First-principles data

1. Au3Ag2In (P2/m), (001) surface, 12.8 Å film: TM (remark: doubtful: the k-mesh, or the interpolation on it, may be too coarse) density of states within about 0.2 eV of the Fermi level 0.276 states/eV per atom
2. Ga<sub>2</sub>PtZr(001) surface (Pnma), 19.7 Å slab: HSE06 density of states within about 0.2 eV of the Fermi level 0.306 states/eV per atom